DFT results

* Ca2PbBr6, sheet: DFT-PBEsol electron affinity 3.41 eV
* Fe3Si (P63/mmc), (0001) surface, 8.1 Å film: vdW-DF-C09 net magnetic moment 1.34 μB per atom
* ScNbPd6 (#123): DFT-PBEsol density of states within about 0.4 eV of the Fermi level 0.455 states/eV per atom
* Rh2Al5 (#194), point defect Mg_Rh (12-fold site), 1 in 8: DFT-HSE06 (remark: doubtful: it includes the strain energy of another functional's geometry) substitution energy 4.58 eV
* Cs2MoBr6 (#225), point defect In_Mo, 1 in 4: r2SCAN+D3(BJ) density of states within about 0.4 eV of the Fermi level 0.285 states/eV per atom, spin polarisation near the Fermi level 92.38 %, net spin moment of the cell 5 μB, largest spin moment on one atom 1.405 μB
* TiCu2Al (Fm-3m), Cr substituting for Ti, 1 in 8: DFT-HSE06 density of states within about 0.4 eV of the Fermi level 0.276 states/eV per atom, spin polarisation near the Fermi level 12.59 %, net spin moment of the cell 3.818 μB, largest spin moment on one atom 3.886 μB
* Cd5Hg3Se2Te6 (Pmm2), Sb substituting for Te (site 2 of 4), 1 in 12: HSE12 calculated widest gap near the Fermi level 0.480 eV, calculated gap between filled and empty levels 0.000 eV
* Pb2AlNbO6 (#225), point defect Bi_Pb, 1 in 8: DFT-HSE06 substitution energy 1.74 eV
* M-type GdTaO4 (C2/c), (110) surface, 4.8 Å film: DFT-PBEsol surface energy 1.06 J/m²
* Be6Cd2Zn4Te11Br (#8), close pair: DFT-r2SCAN (remark: doubtful) net spin moment of the cell 0.222 μB, largest spin moment on one atom 0.049 μB, interaction energy of the pair (negative for attraction) -0.858 eV
* TaWSe4 (Pmma), sheet, 2 layers: r2SCAN+rVV10 mean distance to the nearest neighbour 2.547 Å, height between the outermost atoms 9.862 Å, mean spacing of the layers 6.493 Å
* Mg3Pd4Sb (#166), point defect Bi_Sb, 1 in 4: DFT-PBEsol substitution energy 0.71 eV
* W6Mo (I4/mmm), (100) surface, 7.9 Å film: r2SCAN+SOC density of states within about 0.2 eV of the Fermi level 0.871 states/eV per atom
* In2ZrBr6 (#148): DD-r2SCANH calculated band gap 3.41 eV
* Ca2Rh (#225), (111) face, 15.7 Å film: DFT-HSE06 work function 2.63 eV
* LaZnAl (#12), (100) face, 7.6 Å film: DFT (LDA) calculated band gap 0.00 eV
* NaLiNb2Se4 (#164): DFT-PBEsol mean electron effective mass 0.52 electron masses
* In2AlGaSSe3 (Pm): mTASK calculated band gap 2.27 eV
* Cr4AlTe8 (F-43m), (001) surface, 11.1 Å film: DFT-r2SCAN work function 5.25 eV
* Mn2Se3 (#148): mBEEF net magnetic moment 1.44 μB per atom
* Sc3GaAlN5 (#44): DFT-r2SCAN mean electron effective mass 0.38 electron masses
* NiZn13 (#12), (110) face, 12.0 Å film: DFT-r2SCAN surface energy 1.00 J/m²
* Ba2CdAsBi (#36), (110) face, 9.1 Å film: PET-OMAD-S (machine-learned potential) surface energy 0.57 J/m²
* PbO2 (Pnma), (100) surface, 4.1 Å film: MS-B86bl electron affinity 6.58 eV
* HfZr2Ni3Ga3 (#38): PET-OMat-S (machine-learned potential) shear modulus (Hill average) 60.07 GPa, Young's modulus (Hill average) 157.4 GPa, highest zone-centre vibration of the computed cell 241.5 cm⁻¹, energy of mixing from HfNiGa and ZrNiGa in the P-62m structure -0.138 meV/atom, Poisson's ratio (Hill average) 0.310, longitudinal speed of sound in a polycrystal 4.986 km/s
* CaNi2P4 (#70): DFT-r2SCAN volume 16.1 Å³ per atom
* Zr7TiN8 (#123), point defect Vac_Zr[0] (site 1 of 3), 32-atom cell, from the pure elements: DFT-PBEsol (remark: doubtful) formation energy 3.84 eV
* GaAlN2 (#33), (100) face, 8.2 Å film: DFT-r2SCAN electron affinity 3.32 eV
* Pt2S2SeTe (P3m1), neutral S vacancy (site 4 of 4), 36-atom cell, from the pure elements: rVV10 formation energy 1.37 eV
* Hf3Ta2S2Se8 (#8): r2SCAN+rVV10 density of states within about 0.4 eV of the Fermi level 0.282 states/eV per atom
* MoOICl3 (#1): rev-vdW-DF2 formation energy -1.17 eV per atom
* Zr4InC2S (#187), (11-20) face, 5.0 Å film: DFT-HSE06 work function 3.43 eV